DFT results

NaAlSe2 (space group C2/c); HISS; calculated bandgap energy 4.07 eV
YVSe4 (space group I4_1/a); HSE; formation enthalpy -1.05 eV atom⁻¹